Simulation summary

Crystal  Symmetry  Method  E$_{form}$ [eV atom⁻¹]
sodium silver sulfide Na$_{3}$AgS$_{2}$  Ibam  r2SCAN meta-GGA  -1.03
TiTa2O3  P4/mmm  DFT (PBE)  -2.17
yttrium platinum germanide Y$_{2}$PtGe$_{6}$  Cm  r2SCAN meta-GGA  -0.58
ordered Na$_{0.5}$Li$_{0.5}$LuO$_{2}$  Pmma  r2SCAN meta-GGA  -3.10
scandium silver germanide ScAgGe  P$\bar{6}$2m  r2SCAN meta-GGA  -0.60
MgZrAu2  Fm-3m  r2SCAN meta-GGA  -0.64
strontium copper uranium oxide Sr$_{2}$CuUO$_{6}$  P4/mmm  r2SCAN+U  -2.73
yttrium ruthenium silicide Y$_{3}$Ru$_{2}$Si$_{3}$  Cmcm  r2SCAN meta-GGA  -0.91